We ran HSE06 on PbCd2ZnSe4 (Pm) (-1.2% biaxial strain in the (001) plane) and found that its lowest optical phonon frequency at Γ (imaginary shown as negative) is 22.00 cm⁻¹. We ran r²SCAN+D3(BJ)-ATM on cubic BaO3Zr (Pm-3m, No. 221) ([110]–[001] shear strain: +1.5%) and found that its lowest optical phonon frequency at Γ (imaginary shown as negative) is 101.0 cm⁻¹, its average ε∞ is 4.485 and its n∞ (orientational average) is 2.118. In the lab, unstrained BaO3Zr (Pm-3m) shows an electronic permittivity of 4. We ran PET-OMat-S (machine-learned potential) on Zn5SSe4 (R3m) and found that its lowest optical phonon frequency at Γ (imaginary shown as negative) is 38.00 cm⁻¹. We ran r2SCAN on GaGe2InSr2Zn4 (Amm2, No. 38) and found that its lowest optical phonon frequency at Γ (imaginary shown as negative) is 58.92 cm⁻¹. When chalcopyrite AgAlSe2 is calculated with r2SCAN, the lowest optical phonon frequency at Γ (imaginary shown as negative) is 27.74 cm⁻¹ and the c-axis κ_lat at 300 K is 0.813 W m-1 K-1. When Al3As5Ga2 (Imm2, No. 44) is calculated with PBE0, the lowest optical phonon frequency at Γ (imaginary shown as negative) is 68.61 cm⁻¹. When AgCaGaLa (F-43m, No. 216) (lattice parameters set to CaLaCuGa values) is calculated with HSEsol, the lowest optical phonon frequency at Γ (imaginary shown as negative) is 82.33 cm⁻¹. When HgSe2Te2Zn3 (P3m1, No. 156) is calculated with PBEsol, the lowest optical phonon frequency at Γ (imaginary shown as negative) is 20.64 cm⁻¹. When YSc4InN6 (P3m1) is calculated with PBEsol, the lowest optical phonon frequency at Γ (imaginary shown as negative) is 86.51 cm⁻¹. We ran PBEsol on PScTi (P4/nmm, No. 129) and found that its lowest optical phonon frequency at Γ (imaginary shown as negative) is 187.9 cm⁻¹, its basal-plane resistivity due to electron-phonon scattering at 300 K is 28.67 μΩ cm, its 300 K lattice-scattering resistivity along c is 72.32 μΩ cm, its electron-phonon coupling parameter is 0.436 and its electron mean free path (EMFP) at 300 K is 3.558 nm. We ran PBEsol on AgInSe5Zn3 (P1, No. 1) and found that its lowest optical phonon frequency at Γ (imaginary shown as negative) is 36.98 cm⁻¹. When BiBrCaMg (R-3m, No. 166) is calculated with PET-MAD-S 1.6+D3(BJ) (machine-learned potential), the lowest optical phonon frequency at Γ (imaginary shown as negative) is 44.29 cm⁻¹. We ran HSEsol on AgGaNi2 (P4/mmm, No. 123) and found that its lowest optical phonon frequency at Γ (imaginary shown as negative) is 110.9 cm⁻¹. We ran SevenNet-0 (machine-learned potential) on Cu2S4SiSr (I-42m, No. 121) (under biaxial strain of +1.2% in the (001) plane) and found that its lowest optical phonon frequency at Γ (imaginary shown as negative) is 15.20 cm⁻¹. We ran PET-OMat-S (machine-learned potential) on Ge2SbScSe5 (Cm, No. 8) and found that its lowest optical phonon frequency at Γ (imaginary shown as negative) is -40.65 cm⁻¹. When In5SnSb3Te (P1) (-1.2% uniaxial strain along [010]) is calculated with r2SCAN, the lowest optical phonon frequency at Γ (imaginary shown as negative) is 47.12 cm⁻¹. When CO2 (R-3c, No. 167) is calculated with rVV10, the lowest optical phonon frequency at Γ (imaginary shown as negative) is 27.50 cm⁻¹. When AgCuLa2 (Amm2, No. 38) is calculated with r2SCAN, the lowest optical phonon frequency at Γ (imaginary shown as negative) is 58.43 cm⁻¹. When CdMg2Te4Zn (Pmm2, No. 25) ([010]–[100] shear strain: +2.25%) is calculated with PBEsol, the lowest optical phonon frequency at Γ (imaginary shown as negative) is 33.91 cm⁻¹, the average ε∞ is 7.097 and the n∞ (orientational average) is 2.664. We ran r2SCAN on CuO (P3m1, No. 156) (remark: doubtful: a missing or small moment may come from starting with too little spin, or none) and found that its lowest optical phonon frequency at Γ (imaginary shown as negative) is 34.11 cm⁻¹. We ran PBEsol on Nb5In3 (Cmmm) and found that its lowest optical phonon frequency at Γ (imaginary shown as negative) is 104.4 cm⁻¹. We ran SevenNet-0 (machine-learned potential) on CrO2S3Sb2 (I4/mmm, No. 139) and found that its lowest optical phonon frequency at Γ (imaginary shown as negative) is -141.4 cm⁻¹. When Ir2Nb3Ti3 (Pmm2, No. 25) is calculated with SevenNet-0 (machine-learned potential), the lowest optical phonon frequency at Γ (imaginary shown as negative) is 71.90 cm⁻¹. We ran PBEsol on LiO (P-6m2, No. 187) ([0001]–[11-20] shear strain: +4.5%) and found that its lowest optical phonon frequency at Γ (imaginary shown as negative) is 211.1 cm⁻¹.